DFT results

4H-SiC (space group P63mc), Al on Si's site next to interstitial H, in its lowest form at each charge by hybrid DFT (HSE06) (remark: the pair may not be bound; not checked against measurements) => (0/-2) charge transition level above the VBM at -1.5% hydrostatic volume change 2.583 eV, (0/-2) charge transition level above the VBM at +1.5% hydrostatic volume change 2.577 eV, (0/-2) charge transition level above the VBM at -2% biaxial strain in the (001) plane 2.486 eV, (0/-2) charge transition level above the VBM at +2% biaxial strain in the (001) plane 2.481 eV, defect level E(0/-2) − E$_{v}$ in the most stable orientation, uniaxially stressed along [100] to -1% strain 2.509 eV, defect level E(0/-2) − E$_{v}$ in the most stable orientation, uniaxially stressed along [100] to +1% strain 2.543 eV
ferroelectric orthorhombic hafnia, C-Mg pair ($\mathrm{C_{O}}$–$\mathrm{Mg_{Hf}}$), in its lowest form at each charge by hybrid DFT (HSE06) (remark: its two charges lie on unlike sites or axes; not checked against measurements) => (+4/+2) charge transition level above the VBM at -1.5% hydrostatic volume change 2.365 eV, (+4/+2) charge transition level above the VBM at +1.5% hydrostatic volume change 2.416 eV, (+4/+2) charge transition level above the VBM at -2% biaxial strain in the (001) plane 2.279 eV, (+4/+2) charge transition level above the VBM at +2% biaxial strain in the (001) plane 2.513 eV, (+4/+2) charge transition level above the VBM at -1% strain under uniaxial stress along [100] 2.349 eV, (+4/+2) charge transition level above the VBM at +1% strain under uniaxial stress along [100] 2.429 eV
silicon-I, interstitial Ti atom ($\mathrm{Ti_{i}}$), in its lowest form at each charge by hybrid DFT (HSE06) => (+2/+1) charge transition level above the VBM at -1.5% hydrostatic volume change 0.109 eV, (+2/+1) charge transition level above the VBM at +1.5% hydrostatic volume change 0.146 eV, charge transition level ε(+2/+1) relative to the VBM at -2% biaxial strain in the (001) plane, most favorable defect orientation 0.007 eV, defect level E(+2/+1) − E$_{v}$ in the most stable orientation, uniaxially stressed along [110] to -1% strain 0.048 eV, defect level E(+2/+1) − E$_{v}$ in the most stable orientation, uniaxially stressed along [110] to +1% strain 0.098 eV